Simulation summary

With PBE+D3(BJ), we obtain for HfTiS4 [P-3m1] (-1% biaxial strain in the (0001) plane) (remark: without LO-TO splitting) a highest Γ-point phonon frequency of 367 cm-1. With MACE-MPA-0 (machine-learned potential), we obtain for WB4 [Immm] (remark: without LO-TO splitting) a highest Γ-point phonon frequency of 819 cm-1. Calculations on cubic HfB [Fm-3m, No. 225] (in the unit cell of HfC) with PBEsol (remark: without LO-TO splitting) yield a highest Γ-point phonon frequency of 560 cm-1. With PBEsol, we obtain for orthorhombic W2GeSi3 [Cmmm, No. 65] (-3% [100] uniaxial strain, lateral dimensions fixed) (remark: without LO-TO splitting) a highest Γ-point phonon frequency of 453 cm-1. With PBE, we obtain for ZrN [P63/mmc] (remark: without LO-TO splitting) a highest Γ-point phonon frequency of 621 cm-1. With MACE-MPA-0 (machine-learned potential), we obtain for tetragonal MoCrN2 [P4/mmm, No. 123] (remark: without LO-TO splitting) a highest Γ-point phonon frequency of 348 cm-1. Calculations on trigonal AlGaAsSb [P3m1, No. 156] (at p = 0.5 GPa) with PBE (remark: without LO-TO splitting) yield a highest Γ-point phonon frequency of 314 cm-1. With PBE, we obtain for trigonal AlIn2As2Sb [P3m1, No. 156] (at p = 6 GPa) (remark: without LO-TO splitting) a highest Γ-point phonon frequency of 364 cm-1.